Computed values

HSE06 on r²SCAN geometries predicts that an O atom (bonded to 2 Ga and 2 Zn at 1.87 to 2.33 Å) in amorphous In-Ga-Zn oxide (In:Ga:Zn = 1:3:6) (defect-free, quenched sample 6) (remark: such values missed their lab check; a learned potential made the glass) has a ¹⁷O NMR quadrupolar coupling parameter C_Q of -3.16 MHz.